DFT results

According to rev-vdW-DF2//r2SCAN+rVV10, the reaction Mo(PhEt)(PhEt·H)* + H2 → Mo(PhEt·H)(H2)* + PhEt on amorphous Al₂O₃ with 7.2 OH per nm² after the reaction O-H* + Mo(PhEt)2 → O-Mo(PhEt)(PhEt·H)* (supercell area of 2.22 nm²) (remark: not checked against measurements; one patch of a glass that a learned potential made; the slab has a lower form) has a ΔE, separated reactants → separated products of 2.11 eV.
According to ωB97M-V//r2SCAN+rVV10, the reaction Hf(NMe2)4 → HfC8H24N4(H)* (in which the surface's O-H bond parts, with what it took from the surface in brackets; Hf(NMe2)4 = tetrakis(dimethylamido)hafnium) at a full inhibitor layer of HCOOH (bound by HCOOH + OH* → CHO2* + H2O; 6.7 per nm²), less one molecule per cell, on a-HfO₂ slab with 6.7 surface OH per nm² (supercell area of 1.19 nm²) (remark: not checked against measurements; one patch of a glass that a learned potential made) has a final-state energy with products adsorbed, relative to reactants at infinite separation of -1.08 eV.
According to rev-vdW-DF2//r2SCAN+rVV10, the reaction Ru(PhEt)(Et-chd) → Ru(PhEt)* + Et-chd (Ru(PhEt)(Et-chd) = (1-ethyl-1,4-cyclohexadiene)(ethylbenzene)ruthenium) on amorphous Si₃N₄ surface with 4.3 F atoms and 4.3 NH groups per nm² (supercell area of 1.16 nm²) (remark: not checked against measurements; its edge-sharing tetrahedra may be unusually reactive; one patch of a glass that a learned potential made; the slab has a lower form) has a final-state energy with products adsorbed, relative to reactants at infinite separation of 0.05 eV, a ΔE, separated reactants → separated products of 0.49 eV and a reaction energy for desorption of the gaseous product of 0.44 eV.
According to r2SCAN+rVV10, the reaction [C2H3O2]* + CoCp(CO)2 → [C2H3O2]Co(C5H5)(CO)* + CO (CoCp(CO)2 = dicarbonyl(cyclopentadienyl)cobalt) at a full inhibitor layer of acetic acid (bound by AcOH + OH* → C2H3O2* + H2O; 3.4 per nm²) on a-SiO₂ slab with 4.1 surface OH per nm² (supercell area of 1.45 nm²) (remark: not checked against measurements; one patch of a glass that a learned potential made; the slab has a lower form) has a final-state energy with products adsorbed, relative to reactants at infinite separation of 1.22 eV and a ΔE, separated reactants → separated products of 1.58 eV.
According to optB88-vdW//r2SCAN+rVV10, the reaction Ru(EtCp)2 → C14H17Ru* + H* (by C-H scission, and then H2O leaves to the gas; Ru(EtCp)2 = bis(ethylcyclopentadienyl)ruthenium) at a full inhibitor layer of 3-hexyne (bound by hexyne + H* → C6H11*; 2.8 per nm²) on wz-CoO(0001) with 5.7 bridging OH nm⁻², as a model of the native oxide on cobalt (supercell area of 1.40 nm²) (remark: not checked against measurements; this method nearly closes the oxide's gap) has a final-state energy with products adsorbed, relative to reactants at infinite separation of 1.14 eV and a ΔE, separated reactants → separated products of 1.63 eV.
According to optB88-vdW//r2SCAN+rVV10, the reaction RuCp2 → Ru(C5H5)* + C5H5* (RuCp2 = bis(cyclopentadienyl)ruthenium) on bare Pnma-NiSi(010) (b < a, c) (supercell area of 1.13 nm²) (remark: not checked against measurements; the path was followed in a higher electronic state; the slab has a lower form) has a reaction energy from the separated reactants to the adsorbed products, with the surface annealed of -2.51 eV.
According to rev-vdW-DF2//r2SCAN+rVV10, the reaction MoCl4* + H2 → MoHCl3* + HCl on disordered RuO2 layer on Ru(0001), with 3.8 OH per nm² (a model of ruthenium's native oxide), carrying the product of MoCl5 → MoCl4* + Cl* (1.57 nm² cell) (remark: not checked against measurements; its electronic state is in doubt; one patch of a glass that a learned potential made; the precursor's own reaction is doubtful) has a final-state energy with products adsorbed, relative to reactants at infinite separation of 0.75 eV, a ΔE, separated reactants → separated products of 1.52 eV and a reaction energy for desorption of the gaseous product of 0.77 eV.
According to RPBE//r2SCAN+rVV10, the reaction C6H9* + H2 → BuCCH + H* at a full inhibitor layer of 1-hexyne (bound by BuCCH → C6H9* + ½ H2; 6.3 per nm²) on bare ruthenium(0001) (supercell area of 1.57 nm²) (remark: r2SCAN+rVV10 missed its lab check on layers' densities and losses) has a final-state energy with products adsorbed, relative to reactants at infinite separation of 0.12 eV, a ΔE, separated reactants → separated products of -1.26 eV and a reaction energy for desorption of the gaseous product of -1.38 eV.
According to r2SCAN+rVV10, the reaction C5H13O2Si* + H2O → C5H14O3Si + H* at a full inhibitor layer of trimethoxy(propyl)silane (bound by Si(nPr)(OMe)3 → SiC5H13O2* + CH3O*; 1.3 per nm²) on bare C54-phase TiSi₂(001) (supercell area of 1.57 nm²) (remark: this method missed its lab check on layers' densities and losses; other bonds change too; the slab has a lower form) has a final-state energy with products adsorbed, relative to reactants at infinite separation of -0.88 eV, a ΔE, separated reactants → separated products of 0.74 eV and a reaction energy for desorption of the gaseous product of 1.62 eV.
At the ωB97M-V//r2SCAN+rVV10 level, the reaction Ru(dmbd)(CO)3 → Ru(dmbd)(CO)2* + CO (Ru(dmbd)(CO)3 = tricarbonyl(2,3-dimethylbutadiene)ruthenium) on OH-passivated 4H-SiC(0001) (one Si–OH bond per topmost Si) (supercell area of 0.98 nm²) (remark: not checked against measurements; on the hexagonally stacked one of this polytype's two terraces) shows a ΔE, separated reactants → separated products of 0.73 eV.
According to r2SCAN+rVV10, the reaction Si-H* + RuCp2 → Si-Ru(C5H5)* + CpH (with further changes of bonds; RuCp2 = bis(cyclopentadienyl)ruthenium) on Si(100)-(2×1), with one OH and one H on each dimer, and every OH on the same side of the row (1.18 nm² cell) (remark: not checked against measurements; the gaseous product is hardly bound there) has a final-state energy with products adsorbed, relative to reactants at infinite separation of 1.37 eV.
At the optB88-vdW//r2SCAN+rVV10 level, the reaction [C4H9S]* + AlMe3 → Me* + [C4H9S]AlMe2 (AlMe3 = trimethylaluminium) at a full inhibitor layer of butanethiol (bound by BuSH → C4H9S* + ½ H2; 6.1 per nm²) on bare W(110) (1.48 nm² cell) (remark: not checked against measurements) shows a final-state energy with products adsorbed, relative to reactants at infinite separation of 2.26 eV.
According to rev-vdW-DF2//r2SCAN+rVV10, the reaction MoO2Cl2 → MoO2Cl* + Cl* at a full inhibitor layer of benzenethiol (bound by PhSH → C6H5S* + ½ H2; 2.0 per nm²), less one molecule per cell, on bare Mo(110) (1.54 nm² cell) (remark: not checked against measurements) has a final-state energy with products adsorbed, relative to reactants at infinite separation of -5.13 eV.
At the rev-vdW-DF2//r2SCAN+rVV10 level, the reaction [C6H5N]H* + Ru(EtCp)2 → [C6H5N]Ru(EtCp)* + EtCpH (Ru(EtCp)2 = bis(ethylcyclopentadienyl)ruthenium) at a full inhibitor layer of aniline (bound by aniline + OH* → C6H6N* + H2O; 4.3 per nm²), less one molecule per cell, on a-InGaZnO₄ slab with 6.9 surface OH per nm² (supercell area of 1.16 nm²) (remark: not checked against measurements; one patch of a glass that a learned potential made; the slab has a lower form) shows a final-state energy with products adsorbed, relative to reactants at infinite separation of 2.31 eV and a ΔE, separated reactants → separated products of 2.57 eV.
At the ωB97M-V//r2SCAN+rVV10 level, the reaction O-H* + HfCl4 → O-HfCl3* + HCl on Si-OH/Ge-H-terminated Si₀.₅Ge₀.₅(100), every dimer having OH on its Si and H on its Ge, on alternate sides of the row (supercell area of 1.22 nm²) (remark: not checked against measurements; one random arrangement of the alloy) shows a final-state energy with products adsorbed, relative to reactants at infinite separation of -0.88 eV, a ΔE, separated reactants → separated products of -0.45 eV and a reaction energy for desorption of the gaseous product of 0.44 eV.
According to optB88-vdW//r2SCAN+rVV10, the reaction Ru(dmbd)(CO)2* + H2 → Ru(dmbd)(CO)(H2)* + CO on amorphous MoO3 with 4.1 OH per nm² (a model of molybdenum's native oxide), carrying the product of Ru(dmbd)(CO)3 → Ru(dmbd)(CO)2* + CO (supercell area of 1.46 nm²) (remark: not checked against measurements; one patch of a glass that a learned potential made; the precursor's own reaction is doubtful) has a ΔE, separated reactants → separated products of 1.30 eV.
According to RPBE//r2SCAN+rVV10, the reaction C5H7N2* + H2 → IMe + H* at a full inhibitor layer of 1,3-dimethylimidazol-2-ylidene (bound by IMe → C5H7N2* + ½ H2; 3.4 per nm²) on bare copper(111) (supercell area of 1.48 nm²) (remark: r2SCAN+rVV10 missed its lab check on layers' densities and losses) has a final-state energy with products adsorbed, relative to reactants at infinite separation of -0.63 eV, a ΔE, separated reactants → separated products of -1.35 eV, an overall reaction energy, separated reactants to separated products (annealed surface) of -1.46 eV and a reaction energy for desorption of the gaseous product of -0.72 eV.
According to optB88-vdW//r2SCAN+rVV10, the reaction [C3H7O]* + MoO2Cl2 → Cl* + [C3H7O]MoO2Cl at a full inhibitor layer of isopropanol (bound by iPrOH → C3H7O* + ½ H2; 5.0 per nm²), less one molecule per cell, on clean (100)-oriented TiN surface (supercell area of 1.78 nm²) (remark: not checked against measurements; in the adsorbed product the ligand only bridges to the surface) has a final-state energy with products adsorbed, relative to reactants at infinite separation of -1.06 eV.
According to r2SCAN+rVV10, the reaction Ru(tmm)(CO)3 → Ru(tmm)(CO)2* + CO* (Ru(tmm)(CO)3 = tricarbonyl(trimethylenemethane)ruthenium) at a full inhibitor layer of (dimethylamino)trimethylsilane (bound by SiMe3(NMe2) → SiC5H14N* + H*; 2.7 per nm²), less one molecule per cell, on CoSi₂(111) (bare, Si-Co-Si termination) (supercell area of 1.10 nm²) (remark: not checked against measurements) has a final-state energy with products adsorbed, relative to reactants at infinite separation of -1.95 eV.
At the optB88-vdW//r2SCAN+rVV10 level, the reaction Hf(OiPr)4 → C12H27HfO4* + H* (by C-H scission; Hf(OiPr)4 = tetraisopropoxohafnium) on bare platinum(111) (supercell area of 1.67 nm²) (remark: not checked against measurements; its electronic state is in doubt) shows a reaction energy from the separated reactants to the adsorbed products, with the surface annealed of -2.67 eV.
According to ωB97M-V//r2SCAN+rVV10, the reaction Ru(acac)2(CO)2 → RuC12H14O6* (in which its C bonds to the surface's O; Ru(acac)2(CO)2 = bis(acetylacetonato)dicarbonylruthenium) on hydroxylated monoclinic ZrO₂ (-111) surface with a bridging OH density of 4.5 nm⁻² (supercell area of 1.33 nm²) (remark: not checked against measurements) has a final-state energy with products adsorbed, relative to reactants at infinite separation of -1.93 eV.